Calculated properties

Compound; Symmetry; System; Functional; Remark; Result
amorphous oxide of In and Ga in the atomic ratio 1:1; -; "In atom (neighbours O at 2.04, 2.10, 2.10, 2.21, 2.30 and 2.32 Å; nearest metal Ga at 2.85 Å; 3.93 Å from the defect) at an O vacancy (charge +2; the missing O was bonded to 1 In and 2 Ga; nearest metals Ga at 1.7 Å, Ga at 1.8 Å, In at 2.1 Å, Ga at 2.9 Å and Ga at 3.2 Å)"; r2SCAN ΔSCF; "not checked against measurements; a learned potential made the glass; includes a lasting rearrangement of the glass; without the cell's charged background, about 0.2 eV higher per unit of positive charge"; core-level In 3d binding-energy shift (relative to its element's mean in the defect-free film) -0.09 eV
amorphous In-Ga-Zn-O (In:Ga:Zn = 2:3:1); -; "O atom (bonded to 3 Ga; 2.92 Å from the defect) at interstitial H (charge +1; as a hydroxyl; nearest metals Ga at 2.4 Å, Ga at 2.6 Å, In at 2.7 Å, Ga at 2.8 Å and Ga at 3.0 Å)"; DFT-r2SCAN; "such values missed their lab check; a learned potential made the glass; the sign means little, as η is near 1"; "quadrupole coupling C_Q of ¹⁷O 3.48 MHz; field-gradient asymmetry η 0.95"
reaction Ni(CH2CHCH2)(Cp)* → Ni(cyclo[CCHCHCHCH])(CH2CHCH2)* + H* on Al-terminated Ni2Al3(10-11); -; -; optB88-vdW//rev-vdW-DF2; "the same calculation in rev-vdW-DF2 missed its lab check; the path may rise further; only an estimate, as no saddle converged"; "activation barrier from the adsorbed reactant 0.02 eV; energy of the transition state relative to the gas-phase reactant -1.24 eV"
amorphous In-Ga-Zn-O (In:Ga:Zn = 1:2:1); -; "Zn atom (neighbours O at 1.91, 1.96, 2.04 and 2.05 Å; nearest metal Ga at 2.98 Å; 2.41 Å from the defect) at interstitial H (charge +1; as a hydroxyl; nearest metals Zn at 2.4 Å, Ga at 2.5 Å, In at 2.7 Å, Zn at 2.8 Å and Zn at 2.9 Å)"; DFT-r2SCAN; "such values missed their lab check; a learned potential made the glass"; "quadrupole coupling C_Q of ⁶⁷Zn 26.5 MHz; field-gradient asymmetry η 0.45"
amorphous oxide of Ga and Zn in the atomic ratio 2:1; -; Ga atom (bonded to 5 O at 1.87 to 2.04 Å), defect-free, quenched sample 5; r2SCAN with semicore states; "such values missed their lab check; a learned potential made the glass"; quadrupole coupling C_Q of ⁷¹Ga 16.9 MHz
shorted FeCAP made of (001)-oriented Pca21 Hf₀.₅Zr₀.₅O₂ and W(110) electrodes; -; 8 cation planes thick, ordered alloy, bcc W strained to fit the film, abrupt single-domain model, polarization counted from cubic fluorite, with Ti in place of the metal of the electrode's first plane at its top interface, polarized away from the top interface, planes counted from the interface that the polarization points away from; r2SCAN+rVV10; not checked against measurements; "density of states at the Fermi level in cation plane 1 0.14 per eV per cation; density of states at the Fermi level in cation plane 2 0.0057 per eV per cation; density of states at the Fermi level in cation plane 3 0.00051 per eV per cation; density of states at the Fermi level in cation plane 4 4.1e-05 per eV per cation; density of states at the Fermi level in cation plane 5 4.9e-05 per eV per cation; density of states at the Fermi level in cation plane 6 0.00055 per eV per cation"
bond-breaking step that turns adsorbed AlH₂F into adsorbed AlHF plus hydrogen adatom on Al/Ru-terminated RuAl(110); -; -; r2SCAN+rVV10//rev-vdW-DF2; "the same calculation in rev-vdW-DF2 missed its lab check; the slab's lower magnetic state isn't used"; "activation barrier from the adsorbed reactant 0.04 eV; energy of the transition state relative to the gas-phase reactant -4.27 eV"
SiH2Cl2 adsorbed on Si-terminated TaSi2(10-12) precovered with 9.2 Cl per nm²; -; 1.53 nm² cell; RPBE//rev-vdW-DF2; "the same calculation in rev-vdW-DF2 missed its lab check on clean surfaces; the surface itself rearranges; the layer rearranges into a lower form than its reference; it may split as it lands; an adsorbed state may be short-lived; may include a further rebuilding of the surface; the layer is metastable; it binds differently on the clean surface"; change in adsorption energy from the clean surface (positive if weaker) 0.15 eV
amorphous In-Ga oxide (In:Ga = 1:2); -; In atom (bonded to 6 O at 2.12 to 2.25 Å), defect-free, quenched sample 4; LAK on r2SCAN geometries; "such values missed their lab check, which had only other elements; a learned potential made the glass"; quadrupole coupling C_Q of ¹¹⁵In 107 MHz
FE HfO₂(001) (Pca2_1) between Si-terminated CoSi₂(001) plates with no voltage across them; -; 8 cation planes thick, fluorite-type CoSi2 strained to fit the film, abrupt single-domain model, polarization counted from cubic fluorite; TASK on r2SCAN+rVV10 geometries; "the same calculation in r2SCAN+rVV10 missed its lab check; the electrode is strained by up to 5.6%; includes any change in the interface's bonding"; change in the electron barrier on polarization switching (pointing away from the electrode minus toward it) 0.00 eV
bare α-Al₂O₃(1-102) slab; -; "etch step *OH + *OH → *O + H2O(g) (H2O forming from OH and a neighbouring OH; once the site has reacted with 2 HF), 1.22 nm² cell"; RPBE//r2SCAN+rVV10; "not checked against measurements; a better way to the gas may need less; the product is barely a minimum"; desorption energy of the gaseous product 1.48 eV
InN (P63mc) with Ge on 2.78% of the In sites (8.9×10²⁰ cm⁻³); -; periodic array of neutral dopants, at the undoped r2SCAN lattice, no spin-orbit coupling; HSE06 on r2SCAN geometries; not checked against measurements; "Fermi level above the conduction band edge (undoped host with as many electrons in rigid bands) 1.563 eV; density of states at the Fermi level (undoped host with as many electrons in rigid bands) 1.5e+21 per eV per cm³"
amorphous In-Ga-Zn-O (In:Ga:Zn = 5:1:3); -; "H atom (of a hydroxyl; nearest O at 0.990 and 1.67 Å; its O has Ga at 1.87 Å (which has 4 O), In at 2.18 Å (5 O)) at interstitial H (charge +1; as a hydroxyl; nearest metals In at 2.5 Å, Ga at 2.5 Å, Zn at 2.9 Å, In at 2.9 Å and In at 3.1 Å)"; LAK on r2SCAN geometries; "such values missed their lab check, which had only other elements; a learned potential made the glass; includes a lasting rearrangement of the glass"; "quadrupole coupling C_Q of ²H 0.218 MHz; field-gradient asymmetry η 0.04"
amorphous In-Ga oxide (In:Ga = 1:5); -; O atom (bonded to 1 In and 2 Ga at 1.89 to 2.18 Å), defect-free, quenched sample 4; LAK on r2SCAN geometries; "such values missed their lab check; a learned potential made the glass"; quadrupole coupling C_Q of ¹⁷O 4.80 MHz
Si₄O₅N₂ on (001) silicon; -; "N atom (bonded to 3 Si at 1.74 to 1.85 Å; 3.0 Å from the defect's centre; 2.0 Å into the amorphous Si4O5N2 from the interface) at an N vacancy (charge +1; 1.6 Å into the amorphous Si4O5N2 from the interface) in a stack"; r2SCAN ΔSCF on HSE06 geometries; "atoms' shifts narrowly missed their lab check; one small model of the interface"; core-level N 1s binding-energy shift (relative to the same atom without the defect) 0.21 eV
Br-covered Ir(100) at a coverage of 0.9 Br atoms/nm², starting from the clean surface; -; removal of one surface atom as Ir(g), 1.18 nm² cell; rev-vdW-DF2//r2SCAN+rVV10; "not checked against measurements; an upper bound"; removal energy (at the easiest site found, with any ligands taken from the surface) 8.03 eV
amorphous Ga₂O₃ network; -; reaction Ga-O + H2S → Ga-SH + H-O of one molecule with one Ga-O bond, at one 2.01 Å bond picked as typical, with the attacked Ga bonded to 6 O, and the leaving O to 3 Ga at angles of 107° and 131° to the bond; rev-vdW-DF2 on r2SCAN+rVV10 geometries; "barely checked against measurements; a learned potential made the glass; other bonds change too; probably about 0.2 eV too low, to judge by coupled cluster on molecules; the search is unsure in glasses with a metal"; "transition-state energy (relative to the free gas and the empty glass) 2.79 eV; activation barrier (from the molecule's lowest state beside the bond) 0.28 eV"
gas-phase dissociative electron attachment e⁻ + CrO2Et2 → CrO2Et⁻ (rearranged) + C2H5; -; -; CCSD(T)//ωB97X-D3(BJ); "not checked against measurements; some of this molecule's thresholds have a large triples correction"; thermochemical threshold energy at 0 K 0.00 eV
α-quartz SiO2(10-10) with 7.6 vicinal silanols per nm², after adsorbing 3.1 HF per nm²; -; 1.31 nm² cell; r2SCAN+rVV10; from a provisional projection; "mean F-Si ICOHP (added F bonded to 1 Si) -8.96 eV; mean F-Si bond order ICOBI (added F bonded to 1 Si) 0.65"
Ti-site co-substituted BaTiO₃ perovskite (1 Al + 1 Nb, 8-f.u. cell); -; lowest arrangement found, stress-free, space group Cm, pseudocubic axes a ≤ b ≤ c, single domain at 0 K and fixed strain; r2SCAN+rVV10 with PBEsol's Born charges and ε∞; "this method missed its lab check; the cell is polar, so this may be a frozen ferroelectric's response"; "mean static permittivity 67.5; static permittivity along a 79.5; static permittivity along b 79.5; static permittivity along c 43.7"
reaction H2* → 2 H* on Ru(10-15) precovered with 1.2 cymene per nm²; -; 1.69 nm² cell, cymene: p-cymene; harmonic transition-state theory on r2SCAN+rVV10//rev-vdW-DF2; the same calculation in rev-vdW-DF2 missed its lab check on clean surfaces' barriers; "log10 of the backward rate constant in s⁻¹ (300 °C, per site at unit coverages) 3.6; log10 of the reaction probability per collision from the gas (300 °C, if the layer doesn't block it) 0.0"
1T-HfS₂-monolayer-supported Mg3 cluster; -; unreacted with the surface; DFT-PBEsol; the same calculation in r2SCAN+rVV10 missed its lab check; energy of the heaped or upright form less the flat-lying form 0.17 eV
clean Pt(111); -; reaction Ti(NMe2)4 → Ti(NMe2)3* + NMe2* (dissociative adsorption), 1.07 nm² cell; RPBE//r2SCAN+rVV10; "r2SCAN+rVV10 missed its lab check on barriers; a higher saddle may lie on the way; its electronic state is in doubt; other bonds change too; the saddle covers only a later part of the step; the saddle covers only part of the step"; reverse barrier 0.23 eV
4H-silicon carbide; P6₃mc, hexagonal; Oᵢ-Ga_Si pair, 4H polytype, charge 0, Cs symmetry, local vibrational mode: the highest of 2, mainly a stretch of C-O; PBEsol at r2SCAN's lattice; -; harmonic wavenumber 1271 cm-1
freestanding anatase (I41/amd) TiO₂ (100) slab with 8 cation layers; -; 2×1 cell, with 4 NH3 taken up on each face per 72 Å² cell; r2SCAN on r2SCAN+rVV10 geometries; not checked against measurements; "surface energy (mean of both faces, relative to the crystal and free NH3 at 0 K) 0.13 J/m2; energy change from the bare film (per NH3 taken up, negative if favorable) -0.732 eV"
gaseous Rh(EtCp)(CO)2; -; name: dicarbonyl(ethylcyclopentadienyl)rhodium; binary-encounter-Bethe (BEB) theory on G0W0 levels//ωB97X-D3(BJ); not checked against measurements; "total electron-impact ionization cross section at 8 eV 0.122 Å²; total electron-impact ionization cross section at 10 eV 0.889 Å²; total electron-impact ionization cross section at 12 eV 2.27 Å²; total electron-impact ionization cross section at 15 eV 4.99 Å²; total electron-impact ionization cross section at 20 eV 11.1 Å²; total electron-impact ionization cross section at 30 eV 20.3 Å²"
clean Si₀.₇₅Ge₀.₂₅(001)-2×1; -; band of the antisymmetric P-H stretch of PH2 bonded to Si (one mode per cell) at the reacting site after the step PH3(g) → PH2* + H* (at the two atoms of one dimer (bare Si and bare Si)), 2.4 nm² cell; rev-vdW-DF2; the product may have lower forms; harmonic wavenumber 2268 cm-1
bare monoclinic HfO2(-111); -; reaction GaEt3 → GaEt2* + Et* (dissociative adsorption), 1.31 nm² cell; transition-state theory on ωB97M-V//r2SCAN+rVV10; "r2SCAN+rVV10 missed its lab check on barriers; a lower path may exist"; "log10 of the rate constant of crossing the barrier in s⁻¹ (from the adsorbed state, 100 °C) 6.1; log10 of the rate constant of crossing the barrier in s⁻¹ (from the adsorbed state, 200 °C) 7.6; log10 of the rate constant of crossing the barrier in s⁻¹ (from the adsorbed state, 300 °C) 8.6; log10 of the rate constant of crossing the barrier in s⁻¹ (from the adsorbed state, 400 °C) 9.2"
a-SiO₂-coated a-InGaZnO₄ (model structure 2); -; "added Mg atom (bonded to 4 O at 1.93 to 2.02 Å; 4.1 Å into the amorphous InGaZnO4 from the interface) at Mg on Ga's site with added H (charge 0; 3.3 Å into the amorphous InGaZnO4 from the interface) in a stack"; r2SCAN ΔSCF on HSE06 geometries; "atoms' shifts narrowly missed their lab check; one small model of the interface"; core-level Mg 2p binding energy (from the valence band maximum of amorphous InGaZnO4, calibrated to one measured line) 47.82 eV
a-InGaZnO₄ (low density, 5.53 g/cc); -; "O atom (of a hydroxyl; neighbours In at 2.09 Å (which has 5 O), In at 2.18 Å (5 O); H at 0.968 Å; 0.97 Å from the defect) at interstitial H (charge +1; as a hydroxyl; nearest metals In at 2.5 Å, In at 2.6 Å, Ga at 2.9 Å, In at 3.2 Å and In at 3.5 Å)"; DFT-r2SCAN; "not checked against measurements; a learned potential made the glass; without the cell's charged background, about 0.2 eV higher per unit of positive charge; with the core hole its sign may differ"; "initial-state O 1s binding-energy shift (relative to its element's mean in the defect-free film) 0.93 eV; initial-state O 1s binding-energy shift (relative to the same atom without the defect) 1.57 eV"
one H atom on free-standing monolayer 1H-MoS₂ with O in place of one S of the upper face; -; -; rev-vdW-DF2 on r2SCAN+rVV10 geometries; barely checked against measurements; "binding energy (at its deepest site, against the free atom, positive if bound) 1.29 eV; energy relative to ½ H2 (at its deepest site) 1.14 eV; energy relative to an adatom on the pristine sheet (at its deepest site) -0.50 eV"
Cu (copper); Fm-3m, cubic; P adatom on the (111) surface, unreconstructed, with the B step (close-packed, with a triangular microfacet), on the vicinal (332) surface with terraces 11.7 Å wide, one P per 7.6 Å of step, with P in the terrace's middle, in an hcp hollow, bonded to 3 Cu of the terrace; DFT-PBEsol; converged only to about 0.04 eV; change in the work function from the clean surface's 0.18 eV